{"compound": "Na2ClF", "space_group": "P4/mmm, #123", "method": "HSE", "calculated band gap [eV]": 6.84}